Calculated properties

crystal	system	theory	remark	quadrupole coupling C_Q of ¹¹⁵In [MHz]	field-gradient asymmetry η
low-density amorphous InGaZnO₄ (5.24 g/cm³)	In atom (bonded to 5 O; 3.09 Å from the defect) at interstitial H (charge +1; as a hydroxyl; nearest metals Zn at 2.4 Å, In at 2.6 Å, In at 2.9 Å, In at 3.1 Å and Ga at 3.2 Å)	DFT-r2SCAN	such values missed their lab check, which had only other elements; a learned potential made the glass	229	0.77